DFT results

formula  symmetry  method  energy of formation [eV per atom]
Cu3Ni4Si  I4/mmm  r2SCAN  -0.17
NbInBa4O8  Cmmm  HSE06  -2.69